According to PBEsol+SOC, the point defect Se_{I} in AgFeI4 in #82 (25% Se doping) (remark: not the ground state) has a total spin magnetic moment of the cell of 3.934 μB, a largest local magnetic moment (spin contribution) of 3.074 μB and a maximum absolute local orbital moment of 0.140 μB.

At the r²SCAN level, P substituting for O (site 5 of 8) in BaHf2O5 in C2/m (1 in 30) shows a total spin magnetic moment of the cell of 1 μB and a largest local magnetic moment (spin contribution) of 0.501 μB.

According to BEEF-vdW, the point defect Sn_{As} (site 1 of 3) in Pb2As3O6Br in #11 (1/12 substitution) has a total spin magnetic moment of the cell of 1 μB and a largest local magnetic moment (spin contribution) of 0.319 μB.

According to GGA-PBEsol, the point defect Re_{Si} in eulytite (Bi4Si3O12) (1/6 substitution) has a total spin magnetic moment of the cell of 0.999 μB and a largest local magnetic moment (spin contribution) of 0.706 μB.

According to DFT-LDA, the point defect S_{Sb} (8-fold site) in RbSb in #14 (1/16 substitution) has a total spin magnetic moment of the cell of 1 μB and a largest local magnetic moment (spin contribution) of 0.448 μB.

According to rMS-RPBEl, the point defect In_{Ge} in Ba3GeO5 in #215 (1/4 substitution) has a total spin magnetic moment of the cell of 1 μB and a largest local magnetic moment (spin contribution) of 0.200 μB.

According to PBEsol+U, the point defect V_{Fe}⁰ in huntite-type LaFe3B4O12 (calculated in a cell of 40 atoms) (remark: not the ground state) has a total spin magnetic moment of the cell of 22 μB and a largest local magnetic moment (spin contribution) of 4.285 μB.

At the r²SCAN level, the point defect V_{P}⁰ in RbTaP2O8 in #12 (calculated in a cell of 36 atoms) shows a total spin magnetic moment of the cell of 3 μB and a largest local magnetic moment (spin contribution) of 0.655 μB.

According to r²SCAN+rVV10, the point defect Te_{Mo} in wolframite-type NiMoO4 (1/4 substitution) (remark: not the ground state) has a total spin magnetic moment of the cell of 8 μB and a largest local magnetic moment (spin contribution) of 1.659 μB.

At the GGA-PBEsol level, a neutral K vacancy in K2NiPbN6O12 in Fm-3 (44-atom cell) shows a total spin magnetic moment of the cell of 3 μB and a largest local magnetic moment (spin contribution) of 1.037 μB.

According to r²SCAN, the point defect Re_{Si} in α-quartz SiO2 in #154 (1/9 substitution) has a total spin magnetic moment of the cell of 1 μB.

According to r²SCAN, the point defect Li_{Ca} in CaV2O5 in #11 (1/4 substitution) (remark: doubtful) has a total spin magnetic moment of the cell of 0.005 μB and a largest local magnetic moment (spin contribution) of 0.763 μB.

At the GGA-PBEsol level, a neutral As vacancy (4-fold site) in Al3B3P4As2 in Cm (48-atom cell) shows a total spin magnetic moment of the cell of 1 μB and a largest local magnetic moment (spin contribution) of 0.242 μB.

At the DFT-LDA level, the point defect V_{O}⁰ (next to 2 Sc) in Ba3Sc2WO9 in #164 (calculated in a cell of 30 atoms) (remark: doubtful: the moment doesn't fit the electron count, so bands are partly filled on this k-mesh) shows a total spin magnetic moment of the cell of 0.605 μB and a largest local magnetic moment (spin contribution) of 0.089 μB.

At the vdW-DF2 level, the point defect Mo_{Sn} in SnSb2Te4 in #166 (1/4 substitution) (remark: doubtful: the moment doesn't fit the electron count, so bands are partly filled on this k-mesh) shows a total spin magnetic moment of the cell of 2.357 μB and a largest local magnetic moment (spin contribution) of 1.920 μB.

At the HLE16 level, Sc substituting for Ti in Mg2TiO4 in P4122 (1 in 4) shows a total spin magnetic moment of the cell of 1.001 μB and a largest local magnetic moment (spin contribution) of 0.249 μB.

According to HSE, the point defect Zr_{W} in NbWMn4 in #216 (1/4 substitution) (remark: doubtful) has a total spin magnetic moment of the cell of 46.59 μB.

According to r²SCAN, the point defect V_{Ge}⁰ (site 1 of 4) in SiGe in #146 (calculated in a cell of 48 atoms) (remark: doubtful) has a total spin magnetic moment of the cell of 0.500 μB and a largest local magnetic moment (spin contribution) of 0.055 μB.

At the PBEsol+D3 level, the point defect C_{N} (next to 1 Al and 3 Ga) in InGa3Al2N6 in #157 (1/18 substitution) (remark: doubtful: the moment doesn't fit the electron count, so bands are partly filled on this k-mesh) shows a total spin magnetic moment of the cell of 0.852 μB and a largest local magnetic moment (spin contribution) of 0.322 μB.

At the AK13 level, the point defect Mn_{In} in thortveitite-type In2Si2O7 (1/6 substitution) shows a total spin magnetic moment of the cell of 4 μB and a largest local magnetic moment (spin contribution) of 3.864 μB.

According to BLYP, the point defect Ge_{Ga} in Mn2IrGa in #123 (1/8 substitution) (remark: not the ground state) has a total spin magnetic moment of the cell of 41.37 μB and a largest local magnetic moment (spin contribution) of 2.519 μB.

At the HSEsol level, the point defect Pb_{Ti} (site 2 of 4) in Ti4Cr3N7 in #107 (25% Pb doping) (remark: not the ground state) shows a total spin magnetic moment of the cell of 7.785 μB and a largest local magnetic moment (spin contribution) of 2.488 μB.

At the AK13 level, a neutral O vacancy (site 2 of 2) in ScCrO3 in Pnma (40-atom cell) (remark: not the ground state) shows a total spin magnetic moment of the cell of 24 μB and a largest local magnetic moment (spin contribution) of 3.092 μB.

At the AM05 level, the point defect Sb_{Zr} in ferroelectric orthorhombic ZrO2 (1/16 substitution) shows a total spin magnetic moment of the cell of 0.998 μB and a largest local magnetic moment (spin contribution) of 0.267 μB.

At the r²SCAN level, the point defect Y_{Sn} in pyrite-type SnO2 (1/8 substitution) shows a total spin magnetic moment of the cell of 1 μB and a largest local magnetic moment (spin contribution) of 0.102 μB.

According to DFT-LDA, a neutral Ga vacancy in BaGa2B2O7 in Cmcm (24-atom cell) has a total spin magnetic moment of the cell of 3 μB and a largest local magnetic moment (spin contribution) of 0.587 μB.

According to DFT-LDA, the point defect C_{N} (4-fold site) in NaLi2H3N2 in #6 (1/8 substitution) has a total spin magnetic moment of the cell of 1 μB and a largest local magnetic moment (spin contribution) of 0.218 μB.

At the DFT-LDA level, the point defect Ga_{Mg} in orthorhombic MgSiO3 perovskite (1/8 substitution) shows a total spin magnetic moment of the cell of 0.998 μB and a largest local magnetic moment (spin contribution) of 0.463 μB.

At the N12 level, Zn substituting for Na in RbNaS in P4/nmm (1 in 8) (remark: doubtful) shows a total spin magnetic moment of the cell of 0.083 μB and a largest local magnetic moment (spin contribution) of 0.004 μB.

According to GGA-PBEsol, the point defect V_{Si}⁰ (site 2 of 7) in Sn4Ge5Si7 in #156 (calculated in a cell of 48 atoms) (remark: doubtful: the moment doesn't fit the electron count, so bands are partly filled on this k-mesh) has a total spin magnetic moment of the cell of 0.743 μB and a largest local magnetic moment (spin contribution) of 0.083 μB.

At the GGA-PBEsol level, the point defect V_{Al}⁰ (site 1 of 3) in InAl3N3P in #6 (calculated in a cell of 32 atoms) (remark: doubtful: the moment doesn't fit the electron count, so bands are partly filled on this k-mesh) shows a total spin magnetic moment of the cell of 0.848 μB and a largest local magnetic moment (spin contribution) of 0.216 μB.

At the r²SCAN level, the point defect Mn_{Mg}⁰ in Mg3MnN3 in #143 (calculated in a cell of 42 atoms) shows a total spin magnetic moment of the cell of 5 μB and a largest local magnetic moment (spin contribution) of 3.915 μB.